Al<sub>3</sub>InP<sub>4</sub> (space group P-43m), O<sub>P</sub>, alloy with ordered site occupancies by r²SCAN -> net atomic charge of O from Bader analysis, defect charge state +1 -1.65 e, net atomic charge of O from Bader analysis, defect charge state -1 -1.71 e